First-principles data

According to DFT (r2SCAN), SrCaRuCuO6 (space group R3) (remark: doubtful) has a formation energy of -1.9 eV/atom.